First-principles data

Task: estimate the AM05 result for tetragonal Sn₃In₂O₆ in I4/mmm, no. 139.
Answer: directionally averaged hole effective mass (harmonic mean) 0.565 m_e